ordered Mg0.7Zn0.3O (P-6m2, hexagonal) by HSE06 with spin-orbit coupling where it matters, at 300 K -> electron density-of-states effective mass (HSE06) 0.35 mₑ
H2NiO3 (P212121, orthorhombic) by r2SCAN+U -> net magnetization 0.00 μ_B/atom
ordered HfGa0.5Al0.5 (I41md, tetragonal), (1 1 0) face by r²SCAN -> surface energy per unit area 1.81 J/m2
Zn4GaAl5S12 (P1), (10-1) surface by r²SCAN -> surface energy per unit area 0.49 J/m2
silver magnesium aluminum sulfide AgMgAlS3 (Cc, monoclinic), P at the S position by the study of a defect (r2SCAN+rVV10, against HSE06's band edges, with one trapped carrier's self-interaction removed) -> defect formation energy at mid-gap under the most favorable growth conditions 1.46 eV, acceptor-related emission peak energy 1.74 eV, classical energy barrier to non-radiative capture at the defect 2.38 eV
calcium cadmium tantalum oxide Ca3CdTa4O14 (R-3m, rhombohedral) by HSE06 -> theoretical bandgap energy 4.30 eV
As12Hg4Mg8PbSr5 (C2/m, monoclinic) by r2SCAN+rVV10 -> calculated density 5.65 g/cc, signed distance to the hull of all other phases (positive above) 30 meV atom⁻¹, cohesive energy Ec 3.08 eV/atom
niobium osmium antimonide NbOsSb (P-62m, hexagonal) by r²SCAN -> atomic volume 18.0 Å3/atom
Y2SiO4Te (Pbcm) by r2SCAN, harmonic -> minimum optical phonon frequency at q = 0 (r2SCAN, imaginary given as negative) 49 cm⁻¹, maximum Γ-point phonon frequency ω_max (r²SCAN, no non-analytic term correction) 949 cm⁻¹, minimum r2SCAN phonon frequency at cell-doubling zone-boundary points (negative if imaginary) 42 cm⁻¹, largest imaginary phonon frequency (r2SCAN, given as negative, 0 if none) 0 cm⁻¹, phonon cutoff frequency from r2SCAN 980 cm⁻¹, first moment of the normalized r2SCAN phonon density of states 360 cm⁻¹
MgCo3B2 (P6/mmm) by RPA on RPBE's orbitals, for r2SCAN's lowest face -> surface energy in the random phase approximation 2.47 J/m2
AsO31Zr16 (P1, triclinic), (-2 2 1) face by r²SCAN -> surface energy per unit area 0.99 J/m2
lanthanum manganese gallium selenide La3MnGaSe7 (P63, hexagonal) by r2SCAN+rVV10 -> compression modulus 54 GPa
AlN3SiZn (P21, monoclinic) by r²SCAN -> formation energy per atom -1.18 eV/atom
magnesium vanadium oxide MgV2O6 (P-3, trigonal) by NEVPT2 -> E(³T_2) of Ni²⁺ 0.90 eV, d–d excitation energy to the ³T_1(F) state of nickel(II) 1.54 eV, Ni²⁺ ³A_2 → ³T_1(P) transition energy 3.19 eV
Ge2Lu6PdSi10Th (Pm, monoclinic) by r²SCAN -> atomic volume 19.0 Å3/atom
B2LaO6Y (R-3, rhombohedral) by r²SCAN -> theoretical bandgap energy 5.32 eV